First-principles data

* IrCo4 (space group #12): PBE minimum interatomic distance 2.460 Å
* Nb3Co8 (space group #12): PBE minimum interatomic distance 2.508 Å
* CaMgO4 (space group #14): PBEsol minimum interatomic distance 1.486 Å
* Ru3RhCo2Al6 (space group #10): PBEsol minimum interatomic distance 2.478 Å
* AlCu (space group #12): PBE minimum interatomic distance 2.570 Å
* AuCuAl2 (space group #11): PBEsol minimum interatomic distance 2.436 Å
* HgP4 (space group P21/c): r2SCAN minimum interatomic distance 2.182 Å
* HfSiO4 (hafnium silicate) (space group #14): PBE minimum interatomic distance 1.754 Å
* Mn2Au5 (space group #12): PBEsol minimum interatomic distance 2.761 Å
* AlGa3As4 (space group #8): LDA minimum interatomic distance 2.431 Å
* Ga5P2As3 (space group #8): PBEsol minimum interatomic distance 2.357 Å
* HfTi3N4 (space group #12): PBE minimum interatomic distance 2.089 Å
* Ir4Pd (space group #12): PBE minimum interatomic distance 2.702 Å
* Zn5S3Te2 (space group #5): PBEsol minimum interatomic distance 2.333 Å
* FeNiB2 (space group P21/m): PBEsol minimum interatomic distance 1.794 Å
* LuTaO4 (lutetium tantalate) (space group #7): PBE minimum interatomic distance 1.901 Å
* α-quartz GeO2 (space group P3121), (0001) surface, 7.5 Å film: LDA (remark: doubtful) minimum interatomic distance 1.718 Å
* monoclinic HfO2 (space group P21/c): PBE minimum interatomic distance 2.045 Å
* MgZnO2 (space group C2/m): PBEsol minimum interatomic distance 2.099 Å
* GaAlSb2 (space group Cm): PBE minimum interatomic distance 2.810 Å
* rutile-type molybdenum dioxide (001), 4.0 Å film: LDA (remark: doubtful) minimum interatomic distance 1.887 Å
* CoNiGeSi (space group P21): PBEsol minimum interatomic distance 2.339 Å
* Ta3GeSi5 (space group C2): PBEsol minimum interatomic distance 2.535 Å
* NiFe (space group #12): PBE minimum interatomic distance 2.496 Å